Computed values

compound & symmetry & case & measured & theory & remark & result \\
\hline
Ga1 In1 Te2 & P3m1 & Tl on the In site (Tl_In) (site 1 of 4), 8.33% Tl substitution & - & HSE06+D3 & - & calculated max. energy gap near EF 0.875 eV; calculated HOMO-LUMO gap 0.875 eV \\
Ag1 Cs2 F6 Sc1 & Fm-3m & neutral Ag-site vacancy (V_Ag), 40-atom supercell & - & PBEsol & - & calculated max. energy gap near EF 4.127 eV; calculated HOMO-LUMO gap 0.000 eV \\
Na1 S3 Tl1 & Cm & neutral Na on the Tl site (Na_Tl), 30-atom supercell & - & HSE06 & - & calculated max. energy gap near EF 2.127 eV; calculated HOMO-LUMO gap 2.127 eV \\
Mo3 Se6 Te2 W1 & P-6m2 & Sb on the Te site (Sb_Te), site fraction 1/6 & - & HSE06+D3(BJ) & - & calculated max. energy gap near EF 0.563 eV; calculated HOMO-LUMO gap 0.000 eV \\
Fe1 Mg1 O5 P1 & P1 & neutral Fe-site vacancy (V_Fe), 32-atom supercell & - & PBEsol & - & calculated max. energy gap near EF 0.601 eV; calculated HOMO-LUMO gap 0.601 eV \\
magnesium orthosilicate & Cmc2_1 & Cu on the Si site (Cu_Si), site fraction 1/6 & undoped Mg2SiO4 (forsterite, Pnma): band gap = 8.8 eV (298 K, approximate value) & r2SCAN & - & calculated max. energy gap near EF 4.655 eV; calculated HOMO-LUMO gap 0.458 eV \\
BaLaNO & R3m & Gd substituting for La, 1 in 7 & - & PBEsol & - & calculated max. energy gap near EF 0.886 eV; calculated HOMO-LUMO gap 0.886 eV \\
Cl6 In1 Ti1 Tl2 & R-3 & S on the Cl site (S_Cl), site fraction 1/18 & - & HSE06 & doubtful & calculated max. energy gap near EF 2.218 eV \\